With DFT (r2SCAN), we obtain for Ti4Fe [I4/m] a bulk modulus K of 115 GPa.
Calculations on Fe3Rh [Fm-3m] with DFT (r2SCAN) yield a bulk modulus K of 205 GPa.